DFT results

## LiCo2Zr2 [Immm], -1% [010] uniaxial strain
PBEsol results
remark: doubtful: the average over energy may be far from the value at the Fermi level itself, and can even change the other way
D(E) averaged from about 0.2 eV below to about 0.2 eV above EF: 0.800 states/eV per atom

## Zr3Pb2O8 [C2/m]
HSE06 results
a: 12.60 Å
b: 6.456 Å
unit-cell edge length c: 5.543 Å
density: 6.406 g/cm³
⟨dNN⟩: 2.121 Å
β angle of the conventional unit cell: 110.2 deg